Calculated properties

Crystal, Space group, System, Functional, Remark, Result
HfF4(100) with a single extra HfF4 formula unit, -, "reaction HfH* + F* + SiH4(g) → HfH2* + SiH3F(g) at the added Hf atom (originally bonded to 6 F), surface area of 1.52 nm² per cell", r²SCAN+rVV10, not checked against measurements, ligand uptake energy (negative = exothermic) 1.02 eV
amorphous In-Ga mixed oxide with a molar In-to-Ga ratio of 1:1, -, "Ga atom (neighbours O at 1.83, 1.85 and 1.89 Å; H at 1.65 Å; nearest metal Ga at 3.19 Å; 1.64 Å from the defect) at an O vacancy holding one H (charge +1; as H on metal; the missing O was bonded to 1 In and 2 Ga; nearest metals Ga at 1.6 Å, In at 2.2 Å, Ga at 2.8 Å, In at 3.4 Å and Ga at 3.6 Å)", LAK on r²SCAN geometries, such values missed their lab check; a learned potential made the glass; includes a lasting rearrangement of the glass, gallium-71 quadrupolar coupling C_Q 12.0 MHz; quadrupolar asymmetry parameter ηQ 0.28
GaN (gallium(III) nitride), P63mc, "ordered substitutional alloy with Sc occupying 1/6 of the Ga sites, wurtzite, charge-neutral Ga5ScN6 supercell, space group P31m, (10-10)[-12-10] shear, other stress components relaxed", r²SCAN, not checked against measurements; earlier instabilities weren't tested, ideal shear strength (ISS) taken as the first peak in true stress 14.7 GPa; engineering shear strain γm corresponding to the stress maximum 26.3 %; change in ideal shear strength relative to the pure host -28.9 %
Mo–O bond cleavage in MoO2(OH)-OMoO2OH (a cluster model of MoO3) by F⁻ in aqueous solution, -, "4 added explicit waters, c(etchant) = 1 mol/L, via initial addition of the new group to the metal", r²SCAN-D4/SMD//B3LYP-D4, "this method missed its lab check; includes the metal's uptake of water; the metal may hold too few waters; forms with a further bridge, which can be much lower, were left out", "complexation free energy at 25 °C (reactant complex minus separated reactants) -43.9 kJ mol⁻¹; G_rel of the Mo–F bond-forming, H-transfer transition state TS1 (25 °C, zero at separated reactants) -40.3 kJ mol⁻¹; free energy at 25 °C of the intermediate with the bond unbroken and a new non-aqua ligand on the metal centre, relative to the isolated reactants -65.0 kJ mol⁻¹; relative Gibbs energy of TS2 (Mo-O cleavage and H transfer, 25 °C, separated reactants = 0) -36.4 kJ mol⁻¹; Gibbs free energy of the product complex relative to the separated reactants at 25 °C -46.8 kJ mol⁻¹"
single interstitial Na atom in a-GeSe, -, "charge state q = +1, electron chemical potential at midgap, average over the cells' most stable sites", DD-PBE0 on r²SCAN geometries, not checked against measurements; a learned potential made the glass, solution energy referenced to the isolated Na atom -2.64 eV
zinc-blende CdTe, F-43m, "Tc on Cd's site, net spin 4 μB at charge +1 and 5 μB at charge 0", HISS, the spin is unsure; such values missed their lab check, "ħω_eff, charge state q = +1, along the +1/0 configuration coordinate 7 meV; structural relaxation energy of the q = 0 state from the atomic positions of the q = +1 state 0.31 eV; Huang–Rhys factor in charge state 0, starting from the geometry of charge state +1 34; ħω_eff, charge state q = 0, along the +1/0 configuration coordinate 8 meV; spectral width of the emission at T = 0 K (e⁻ capture, initial q = +1) 0.14 eV"
gaseous TaCl4(NHMe), -, name: tetrachloro(methylamido)tantalum, binary-encounter-Bethe (BEB) theory on G0W0 levels//ωB97X-D3(BJ), not checked against measurements, total cross section for ionization by electron impact at 12 eV 0.419 Å²; total cross section for ionization by electron impact at 15 eV 3.29 Å²; total cross section for ionization by electron impact at 20 eV 9.07 Å²; total cross section for ionization by electron impact at 30 eV 16.7 Å²; total cross section for ionization by electron impact at 50 eV 22.6 Å²; total cross section for ionization by electron impact at 70 eV 23.6 Å²
clean (101)-oriented anatase-type TiO2 surface, -, "C atom (bonded to 3 H and Ga; one of 3 alike) of intact adsorbed GaMe3, surface coverage 0.86 nm⁻²", r²SCAN on r²SCAN+rVV10 geometries, -, "ground-state Bader charge of C -0.41 e; Bader atomic charge q(C) in the core-hole final state, hole charge counted -1.24 e; number of electrons gained by the adsorbate on core-hole formation from Bader analysis, which overestimates the charge transfer 0.13; peak-to-peak variation of the initial-state carbon 1s shift among like atoms 0.28 eV"
bare Cu(111), -, "surface Cu atom (bonded to 9 Cu, and to C of the adsorbate; 0.1 Å above the adsorbate-free surface's top heavy atom; one of 3 alike) beside the adsorbed product of the step Pt(MeCp)Me3 → Pt(MeCp)Me2* + Me*, coverage 1.14 per nm²", r²SCAN ΔSCF on r²SCAN+rVV10 geometries, "its lab check passed, but had no case like this; the product may have lower forms", "EB(Cu 2p3/2) (EF = 0, calibrated to one experimental line) 932.64 eV; XPS chemical shift of Cu 2p3/2 from the substrate component -0.16 eV; Cu 2p3/2 initial-state shift vs. the substrate line -0.19 eV; Cu 2p3/2 XPS shift due to final-state effects, measured from the substrate's own peak 0.03 eV"
"bond-breaking step MoO2Br2* → MoOBr2* + O* on boron-precovered molybdenum (321), 16.2 B nm⁻²", -, in-plane cell area 1.11 nm², harmonic transition-state theory on optB88-vdW//rev-vdW-DF2, "the same calculation in rev-vdW-DF2 missed its lab check on clean surfaces' barriers; the barrier may be too high, as the path starts above the reactants' lowest state; the surface itself rearranges; the layer rearranges into a higher form than its reference, and a lower one may exist; the search may have missed a lower arrangement of the layer; a lower path, on which other bonds change too, may exist; may be too fast, as any rise to the separated fragments isn't counted; further bonds break past the saddle", log10 of the reaction probability per gas-surface collision at 300 °C 0.0
saddle point for the gas-phase InH(CH3)2 + SiH4 → InH2(CH3) + SiH3CH3 ligand-exchange reaction, -, on the S = 0 spin surface, ωB97X-D3(BJ), -, incipient Si–C bond distance 2.23 angstrom; forming-bond Si-C Mayer BO 0.63
zinc-blende gallium(III) arsenide, F-43m, "hydrogen at an interstitial site next to a gallium-on-arsenic antisite defect, ground-state structure at each charge state q", HSE06, -, "(0/-) thermodynamic transition level above the valence band edge 0.45 eV; shift per unit pressure of the (0/-1) defect level measured from the valence band edge, ET − EV -2 meV/GPa; pressure coefficient of the energy separation from the (0/-1) level up to the CBM 120 meV/GPa"